DFT results

compound & symmetry & case & theory & remark & result \\
\hline
vacancy-compensated, anion-doped Pca2₁ HfO$_{2}$ with N on 6.25% of anion sites and 3.12% of O sites empty & - & stress-free Hf$_{32}$O$_{58}$N$_{4}$ cell, monodomain, 1 = long axis, 3 = polarization direction with fluorite as the nonpolar reference & HSE06 & not checked against measurements & elastic modulus C44 84 GPa; elastic modulus C55 79 GPa; elastic modulus C66 110 GPa \\
α-cristobalite SiO2(101) with 4.9 single silanols per nm² & - & etch step (*O)3SiF + COF2(g) → (*O)2SiF2 + *OCOF (COF2 breaking the Si-O back bond), 1.63 nm² cell & r2SCAN+rVV10 & charges from the smooth valence density & QTAIM charge of the reacting Si atom in the transition state 3.27 e; QTAIM charge of the reacting O atom in the transition state -1.38 e; QTAIM charge of the reacting C atom in the transition state 2.26 e; QTAIM charge of the reacting F atom in the transition state -0.67 e \\
RuAl & Pm$\bar{3}$m, No. 221 & substitutional Al on the Ru site at the [001](110) unstable stacking fault & PBEsol on r2SCAN geometries & not checked against measurements; the straight path's top, though a path that relaxes sideways is lower & segregation energy at the site closest to the fault plane (negative = bound) 0.056 eV; E$_{seg}$ at the most stable site near the fault, negative for binding -0.017 eV \\
bare W(110) & - & reaction Hf(NEtMe)4 → Hf(NEtMe)3* + NEtMe* (Hf(NEtMe)4 = tetrakis(ethylmethylamido)hafnium) at a full inhibitor layer of (dimethylamino)trimethylsilane (bound by SiMe3(NMe2) → SiC5H14N* + ½ H2; 2.0 per nm²), 1.48 nm² cell & rev-vdW-DF2//r2SCAN+rVV10 & not checked against measurements; its electronic state is in doubt; the inhibitors move aside, over an unknown barrier & activation barrier from the adsorbed state 2.48 eV \\
elementary step SiF$_{3}$N(CH$_{3}$)$_{2}$* → N(CH$_{3}$)$_{2}$* + SiF$_{3}$* over the Si termination of C49-TiSi$_{2}$(021) indexed with a < c < b & - & - & harmonic transition-state theory on optB88-vdW//rev-vdW-DF2 & the same calculation in rev-vdW-DF2 missed its lab check on barriers; DFT didn't follow the whole path & log10 of the rate constant of the forward reaction in s⁻¹ at 200 °C 2.8; log10 of the rate constant of the forward reaction in s⁻¹ at 300 °C 4.1; log10 of the rate constant of the forward reaction in s⁻¹ at 400 °C 5.1; log10 of the site-normalized backward rate constant in s⁻¹ at unit coverages, 300 °C -0.5; log10 of the reaction probability per gas-surface collision at 300 °C -7.9 \\
alpha-GaN & - & $\mathrm{H_{i}}$, total spin moment of 1 μB in the 0 charge state and 0 μB in the -1 charge state & HSE06 & one charge is never the lowest (negative U) & mass-weighted lattice relaxation ΔQ between the 0 and -1 charge states 2.13 amu^½ Å; peak atomic displacement for the 0/-1 charge-state pair 0.23 Å \\
a free-standing (0001) film of 6 cation layers cut from wurtzite (P63mc) AlN & - & 2×2 cell, with 2 × (F⁻ added on the positive face and H⁺ added on the negative face) per 33 Å² cell & HSE06 on r2SCAN+rVV10 geometries & this method missed its lab check; sensitive to the arrangement of H; the k-mesh can miss a band edge & ionisation energy I from bulk E$_{v}$ at the surface with positive bound charge 8.38 eV; IP (bulk VBM, P⁻ surface) 7.88 eV \\
monoclinic (P21/c) ZrO2 with N on 3.12% of the anion sites and F on 3.12% of the anion sites & - & no external stress, supercell composition Zr$_{32}$O$_{60}$N$_{2}$F$_{2}$ & r2SCAN & not checked against measurements & orientationally averaged ε$_{∞}$ 4.89 \\
decomposition of *B2 to 2 *B over tetragonal MoSi$_{2}$(112) with silicon termination & - & - & rev-vdW-DF2 & not checked against measurements; the surface itself rearranges; an adsorbed atom has sunk below the surface & energy of reaction with all species adsorbed separately -0.13 eV \\
gaseous BiI2 & - & name: bismuth diiodide & B2GP-PLYP-D3(BJ)//ωB97X-D3(BJ) & not checked against measurements; probably a little low, as the bonds to iodine come out too short & vertical electron affinity (VEA) 2.06 eV; anion VDE 3.33 eV \\
Zr(NEtMe)4 adsorbed on a free sheet of graphene & - & molecular adsorption, coverage 0.77 nm⁻² & r2SCAN+rVV10 & not checked against measurements & adsorption energy E$_{ads}$ (negative = exothermic) -0.78 eV \\
(001)-oriented GaAs with a clean c(4×4)α surface & - & neutral Sb atom on As's site, surface cell area 1.28 nm² & r2SCAN+rVV10 & - & average Sb–host bond length for Sb in the sixth atomic layer 2.59 Å; mean length of the Sb atom's bonds to the host (in the eighth atomic layer) 2.59 Å \\
low-density a-InGaZnO$_{4}$ model with ρ = 5.24 g·cm⁻³ & - & In atom (with a share of the trapped electrons; neighbours O at 2.16, 2.17, 2.32 and 2.39 Å; nearest metal Ga at 2.64 Å; 2.59 Å from the defect) at an O vacancy holding one H (charge -1; as H on metal; the missing O was bonded to 2 Ga and 1 Zn; nearest metals Ga at 2.0 Å, Ga at 2.2 Å, In at 2.6 Å, Zn at 2.6 Å and Ga at 3.3 Å) & HSE06 ΔSCF on r2SCAN geometries & not checked against measurements; a learned potential made the glass; it may ionize in a larger cell; metals trap two of the electrons, and in HSE06 such forms are almost never as stable as charge +1; without the cell's charged background, about 0.2 eV higher per unit of positive charge & ΔE$_{B}$(In 3d) with respect to the pristine-film In average -0.41 eV \\
reaction Ni(CH$_{2}$CHCH$_{2}$)* + H* → Ni* + CH$_{3}$CHCH$_{2}$* on Ni/Si-terminated NiSi(111) & - & - & rev-vdW-DF2 & the saddle is only one stage's, and another may be higher; DFT didn't follow the whole path & breaking Ni-C bond distance at the TS 2.02 Å; d$_{TS}$(C-H), forming bond 1.61 Å; abs(ν$_{imag}$) at the TS, rigid slab 864 cm⁻¹; net QTAIM charge on the adsorbate in the transition state -0.60 e; ZPE difference between transition state and initial state -0.07 eV \\
hydrogen at the Σ3 (111) coherent twin boundary with a [1$\bar{1}$0] tilt axis in fcc rhodium & - & segregant areal density 1.33 nm^-2 & r2SCAN & this method missed its lab check; the solute's site lies off the boundary plane & strongest-binding-site segregation energy, relative to the most stable site in bulk Rh (negative if bound) 0.00 eV \\
clean copper (111) surface & - & reaction Hf(MeCp)2Me(OMe) → Hf(MeCp)2(OMe)* + Me* (Hf(MeCp)2Me(OMe) = methoxo(methyl)bis(methylcyclopentadienyl)hafnium) at a full inhibitor layer of butanethiol (bound by BuSH → C4H9S* + ½ H2; 6.1 per nm²), 1.48 nm² surface unit cell & optB88-vdW//r2SCAN+rVV10 & not checked against measurements; a product has no bond to the surface, and might desorb; a surface atom is drawn up, over an unknown barrier & reaction energy before product desorption, relative to the separated reactants 1.64 eV \\
pristine TiN(100) & - & F atom (in C2F3O2; bonded to C; one of 3 alike) of reacted CF3COOH (split into C2F3O2 (on Ti) and H (on N)), coverage 0.86 × 10¹⁴ cm⁻² & r2SCAN ΔSCF on r2SCAN+rVV10 geometries & not checked against measurements; other products may be lower; the hole is probably overscreened in this small cell; a charge-transfer final state, so the main line may lie higher & F 1s core-level shift (CLS) from F bound to C in gas-phase CF$_{3}$COOH after conversion to the vacuum scale by adding the adsorbate-free surface's work function -2.71 eV; electronic relaxation part of the work-function-corrected fluorine 1s XPS shift vs. F attached to C in CF$_{3}$COOH vapour (Φ of the adsorbate-free surface added) -1.67 eV \\
non-crystalline SiCN hydrogenated to 39 at.% H (cell formula Si$_{36}$N$_{22}$C$_{28}$H$_{54}$) & - & reaction Si-C + NH3 → Si-NH2 + H-C of one molecule with one Si-C bond, at the bond with the lowest-energy activated complex found & PBE0-D3(BJ) on r2SCAN+rVV10 geometries & barely checked against measurements; the glass is a bond-switching model; probably about 0.2 eV too low, to judge by coupled cluster on molecules & transition-state energy above the molecule's lowest state beside the bond 0.83 eV \\
polar orthorhombic (Pca21) HfO2 with La on 3.12% of the cation sites and F on 1.56% of the anion sites & - & stress-free, one quasi-random Hf31LaO63F cell, uniform polarization reversal with the polar and spacer layers swapping roles & r2SCAN+rVV10 & - & mean anion shift relative to the cation sublattice 0.565 Å; mean effective charge of an anion over its switching displacement -1.93 e \\
ligand exchange [GeCl(OH)$_{4}$]⁻ + H⁺ + Cl⁻ → [GeCl$_{2}$(OH)$_{3}$]⁻ + H$_{2}$O in water & - & - & r2SCAN-D4/SMD//B3LYP-D4 with no outer waters and a literature proton hydration energy & not checked against measurements, and ωB97M-V/SMD's mean absolute error on binding constants is 8.1 log units & base-10 logarithm of the equilibrium constant at 25 °C 7.7 \\
the gas-phase protolysis Ir(CH2CHCH2)(CO)3 + CH3OH → Ir(CH3O)(CO)3 + CH3CHCH2 & - & - & r2SCAN-D4//ωB97X-D3(BJ) & the same calculation in ωB97M-V missed its lab check on transition metals' reaction enthalpies & enthalpy of reaction at 298 K 27.8 kJ mol⁻¹ \\
AlAs & F$\bar{4}$3m, No. 216 & slip by 1/2[1$\bar{1}$0] on the (111) plane, shuffle set, 2% biaxial tensile strain in the slip plane & PBEsol on r2SCAN geometries & not checked against measurements & unstable stacking energy, atoms relaxed only perpendicular to the fault plane 1090 mJ/m² \\
SiBCN glass (H atomic fraction 8%, model stoichiometry Si$_{28}$B$_{24}$N$_{54}$C$_{8}$H$_{10}$) & - & reaction B-N + HF → B-F + H-N of one molecule with one B-N bond, at one 1.44 Å bond picked for a low transition state, with the attacked B bonded to 3 N, and the leaving N to 1 H, 1 B and 1 Si at angles of 116° and 118° to the bond & PBE0-D3(BJ) on r2SCAN+rVV10 geometries & barely checked against measurements; the glass is a bond-switching model; this glass's gap and easiest reactions may be those of defects; probably about 0.2 eV too low, to judge by coupled cluster on molecules; the highest of 2 saddles; the attacked bond doesn't fully break & ΔE‡ (relative to the separated gas molecule and glass) -0.06 eV; transition-state energy above the molecule's lowest state beside the bond 0.55 eV \\
SiI$_{2}$CH$_{3}$ adsorbate on TaSi$_{2}$(10$\bar{1}$2), Si-terminated & - & - & optB88-vdW//rev-vdW-DF2 & the same calculation in rev-vdW-DF2 missed its lab check & ΔE$_{f}$ [CH$_{4}$(g)/SiH$_{4}$(g)/HI(g)/H$_{2}$(g) reference] -2.48 eV \\
CH$_{3}$CH(CH$_{2}$)NC(CH$_{3}$)NCH(CH$_{3}$)CH$_{3}$ on the Al/Ni-terminated (110) surface of NiAl & - & - & rev-vdW-DF2 & - & minimum bond length from adsorbed-species carbon to surface aluminum 2.14 Å; minimum bond length from adsorbed-species carbon to surface nickel 2.23 Å; minimum bond length from adsorbed-species nitrogen to surface aluminum 1.95 Å; maximum C–C bond distance in the adsorbate 1.54 Å; largest C-N bond length inside the adsorbate 1.49 Å \\
splitting of chemisorbed CH$_{3}$CH(CH$_{3}$)N into adsorbed CH$_{3}$C(CH$_{3}$)N and a hydrogen adatom on Al-terminated θ-CuAl$_{2}$(001) & - & - & harmonic transition-state theory on rev-vdW-DF2 & this method missed its lab check on barriers & log10 of the rate constant of the forward reaction in s⁻¹ at 200 °C 3.5; log10 of the rate constant of the forward reaction in s⁻¹ at 300 °C 5.2; log10 of the rate constant of the forward reaction in s⁻¹ at 400 °C 6.4; log10 of the site-normalized backward rate constant in s⁻¹ at unit coverages, 300 °C 11.4 \\
lone Cu ad-atom on Nb(110) & - & - & transition-state theory on RPBE with r2SCAN+rVV10's prefactor & the same calculation in r2SCAN+rVV10 missed its lab check on barriers & rate constant k$_{hop}$(25 °C) per path, easiest direction 1.2e+08 s⁻¹; rate constant k$_{hop}$(100 °C) per path, easiest direction 7.6e+08 s⁻¹; rate constant k$_{hop}$(250 °C) per path, easiest direction 6.2e+09 s⁻¹; rate constant k$_{hop}$(400 °C) per path, easiest direction 2e+10 s⁻¹ \\
HF + Ge(OH)$_{3}$(SiH$_{3}$) → GeF(OH)$_{3}$ + SiH$_{4}$ (in water) & - & pure water as a continuum only, non-dissociated solutes at 1 mol/L & LC-ωPBE-D3(BJ)/SMD//B3LYP-D4 & checked against only a few measurements; the continuum hydrates HF too weakly & reaction free energy at 25 °C -48.1 kJ mol⁻¹ \\
one cesium atom on an unsupported, defect-free monolayer of 1H-MoSe$_{2}$ & - & - & r2SCAN+rVV10 & not checked against measurements & penetration barrier through the sheet from the landing site 10.75 eV \\
rearranged form of amorphous Si3N4 with NH2 and NH, after replacing 1.7 NH2 per nm² by Br & - & reaction NH2(surface) + HBr(g) → Br(surface) + NH3(g), 1.16 nm² cell & RPBE//r2SCAN+rVV10 & not checked against measurements; its edge-sharing tetrahedra may be unusually reactive; one patch of a glass that a learned potential made & coverage-averaged reaction energy, 0 → this coverage -0.41 eV; mean energy change of the reaction on going from 0.9 nm⁻² to this coverage -0.36 eV \\
anatase TiO$_{2}$ & - & $\mathrm{v_{O}}$-$\mathrm{Al_{Ti}}$, ground-state configuration in each charge state & HSE06 & not checked against measurements & trace of the relaxation volume tensor for q = +1, E$_{F}$ at the VBM 4.9 Å^3; ΔV$_{rel}$ (q = +1, E$_{F}$ = E$_{C}$) 4.7 Å^3; ∂E^f/∂ε$_{biax}$, (001) plane, tensile ε > 0, q = +1, E$_{F}$ = VBM -18 meV/%; lowest slope of formation energy vs. tensile strain among defect orientations, uniaxial stress along [100], charge +1, Fermi level at the valence band maximum -92 meV/%; max ∂E$_{form}$/∂ε for [100] uniaxial stress, tension positive, maximum taken over orientations, charge state q = +1, ε$_{F}$ = VBM 78 meV/% \\
freestanding (011)-oriented Hf$_{0.5}$Zr$_{0.5}$O$_{2}$ thin film 12 cation layers thick, cut from the ferroelectric orthorhombic Pca2_1 phase & - & polar along c, Hf and Zr ordered in alternate layers, positive face with 3 adsorbed H$_{2}$O minus 1 H⁺, negative face with 3 adsorbed H$_{2}$O plus 1 H⁺, all per 37 Å² & r2SCAN+rVV10 & not checked against measurements; some molecules are loosely bound and turn easily; sensitive to the arrangement of H; the k-mesh can miss a band edge & electron affinity (EA) based on the bulk conduction band edge, on the face with positive polarisation charge 2.01 eV; electron affinity χ of the negatively poled surface, referenced to the bulk conduction band minimum 1.97 eV \\